Simulation summary

LaMg₁₂ in I4/mmm / r²SCAN / formation energy -0.1 eV per atom
copper magnesium tin sulfide (Cu₂MgSnS₄) in I4̄2m / r²SCAN / lattice thermal conductivity along a at 300 K by the Boltzmann equation in r2SCAN 6.01 W/(m K) / lattice thermal conductivity along b at 300 K by the Boltzmann equation in r2SCAN 6.01 W/(m K) / lattice thermal conductivity along c at 300 K by the Boltzmann equation in r2SCAN 5.37 W/(m K) / free path beyond which half of the heat is carried at 300 K by the Boltzmann equation in r2SCAN 126.6 nm / mean lattice thermal conductivity with one isotope of each element at 300 K by the Boltzmann equation in r2SCAN 5.84 W/(m K) / share of the heat-carrying phonons' scattering that is by four-phonon collisions at 300 K by the Boltzmann equation in r2SCAN 17.4 %
Mn₃CrSe₆ in R3̄ / r²SCAN / largest atomic moment 4.22 μB / magnetisation 0.82 T / size of the spin polarisation at Fermi level 100 % / lead of parallel spins over the best other order 22 meV per magnetic atom
NaMg₃(HAsO₄)₂(AsO₄) in C2/c / r²SCANh / computed least direct gap 5.58 eV / density 3.75 g/cm³ / energy above competing phases -17 meV/atom